DFT results

a freestanding (210)-oriented brookite (Pbca) TiO2 film 4 cation layers thick (indexed on a 9.2 × 5.4 × 5.1 Å cell, with 7 H2O taken up on each face per 73 Å² cell) was studied in r2SCAN+rVV10 (remark: not checked against measurements), where its diagonal component of the surface stress tensor along the 5.12 Å cell edge (tension positive) equals 0.09 N/m, its surface stress f_⊥ (perpendicular to the 5.12 Å cell edge, positive for tension) equals 0.44 N/m and its magnitude of the surface shear stress along the 5.12 Å cell edge equals 0.00 N/m.